Simulation summary

An O atom (bonded to 2 Hf at 2.10 to 2.20 Å and 2 Ti at 2.23 to 2.41 Å; 2.3 Å from the defect's centre; 1.5 Å into the orthorhombic Hf0.5Zr0.5O2 from the electrode's outer plane that the polarization points towards) at a Ti vacancy (in the electrode's outer plane that the polarization points towards) in a stack of TiN(111)/Hf0.5Zr0.5O2 (orthorhombic)/TiN(111) + 5.6 O/nm² was studied in PBEsol ΔSCF on r²SCAN geometries (remark: atoms' shifts narrowly missed their lab check; one small model of the interface; the oxide has a head-to-head domain wall; the shift's zero is unsure by a few tenths of an eV), where its core-level O 1s binding-energy shift (relative to the mean line 3 to 5.5 Å from the metal in the orthorhombic Hf0.5Zr0.5O2 without the defect) equals -0.46 eV, its initial-state part of the O 1s shift (relative to the mean line 3 to 5.5 Å from the metal in the orthorhombic Hf0.5Zr0.5O2 without the defect) equals -0.03 eV and its final-state (screening) part of the O 1s shift (relative to the mean line 3 to 5.5 Å from the metal in the orthorhombic Hf0.5Zr0.5O2 without the defect) equals -0.43 eV.